First-principles data

compound & symmetry & case & functional & remark & density of states within about 0.2 eV of the Fermi energy [states/eV per atom] \\
\hline
monoclinic InPd$_5$ & C2/m, monoclinic & - & rMS-RPBEl & - & 0.912 \\
cubic AuW$_3$ & Pm$\bar{3}$n, cubic & uniaxially strained by -0.8% along [111] & DFT-PBEsol & doubtful & 0.620 \\